Calculations on a S-for-C substitution (site 2 of 4) in Zr6NbMoC8 (C2/m, #12) (1 out of 24) with LDA (remark: doubtful: it includes the strain energy of another functional's geometry) yield an energy of substitution of -1.37 eV. Calculations on an Al-for-Sn substitution (site 1 of 2) in CaRu4Sn6 (I-42m, #121) (1 out of 18) with HSE06 yield an energy of substitution of 0.38 eV. With PBEsol, we obtain for a Ti-for-Cr substitution (site 2 of 2) in MgCr4S8 (R-3m, #166) (1 out of 8) an energy of substitution of -2.25 eV. With PBEsol, we obtain for a Nb-for-Ta substitution in a sheet of Hf2TaSSe5 (1 out of 5) (remark: doubtful: the cells may differ in a second way, such as a distortion that only some of them made, so their differences needn't come from the stated change) an energy of substitution of -0.16 eV. With LDA, we obtain for In substituting for Ca in CaB2C2 (I4/mcm) (1 in 8) (remark: doubtful: it includes the strain energy of another functional's geometry) an energy of substitution of 4.58 eV. Calculations on Ga substituting for Ge (site 1 of 2) in Ge3Si5 (I-42m) (1 in 12) with LDA (remark: doubtful: it includes the strain energy of another functional's geometry) yield an energy of substitution of 0.54 eV. With r2SCAN+SOC, we obtain for Si substituting for C in Ti4AuZnC2 (P-6m2) (1 in 8) (remark: doubtful: it includes the strain energy of another functional's geometry) an energy of substitution of 3.58 eV. With r2SCAN, we obtain for Ge substituting for Ni in FePt2Ni (P4/mmm) (1 in 8) an energy of substitution of 0.09 eV. Calculations on a Cd-for-In substitution (site 4 of 4) in In4Ga2N3As3 (P3m1, #156) (1 out of 16) with PET-OMat-S (machine-learned potential) yield an energy of substitution of 0.23 eV. With r2SCAN, we obtain for a Cd-for-Cu substitution in L12 PtCu3 (1 out of 24) an energy of substitution of -0.03 eV. Calculations on a B-for-C substitution (next to 3 Mo and 3 Zr) in Zr2TiMoC4 (R3m, #160) (1 out of 16) with PET-OMAD-S (machine-learned potential) yield an energy of substitution of 0.07 eV. Calculations on a N-for-C substitution (site 5 of 6) in TiMo3Si2C6 (P3m1, #156) (1 out of 24) with r2SCAN (remark: doubtful: the cells may differ in a second way, such as a distortion that only some of them made, so their differences needn't come from the stated change) yield an energy of substitution of -1.36 eV. Calculations on a Co-for-Ru substitution in OsRuP4 (P2/m, #10) (1 out of 8) with r2SCAN+rVV10 yield an energy of substitution of 0.87 eV. With WC, we obtain for an Al-for-Cd substitution (next to 4 S) in Pb3Cd3S4Se2 (Cm, #8) (1 out of 9) (remark: doubtful: it includes the strain energy of another functional's geometry) an energy of substitution of -0.23 eV. With r2SCAN, we obtain for a S-for-Se substitution (next to 3 Ba, 2 Ca and 1 Sr) in Ba2SrCaSe4 (P2/m, #10) (1 out of 24) an energy of substitution of -0.10 eV. Calculations on Se substituting for Te (site 2 of 2) in BiTe2Br4 (P-1) (1 in 8) with HSE06+D3(BJ) (remark: doubtful: it includes the strain energy of another functional's geometry) yield an energy of substitution of 0.08 eV.